{"formula": "HgZnS2", "sg": "Pna21", "case": "(010) surface, 4.0 Å film", "xc": "DFT (r2SCAN)", "E_vac − E_CBM [eV]": 3.81}
{"formula": "RbAgO2 (100)", "sg": "#15", "case": "thickness t = 6.5 Å", "xc": "vdW-DF-C09", "E_vac − E_CBM [eV]": 1.52}